Simulation summary

Formula; Case; Method; Remark; Mean F-Ga ICOHP (added F bonded to 3 Ga, with at least one of those over 0.6 Å above it) [eV]; Mean F-Ga bond order ICOBI (added F bonded to 3 Ga, with at least one of those over 0.6 Å above it)
F/H-terminated GaN(101̄0) (F on every top Ga, H on every top N) in which 4.1 N nm⁻² have each been exchanged for 3 F; A = 0.99 nm² per surface cell; r2SCAN+rVV10; from a provisional projection; -3.00; 0.26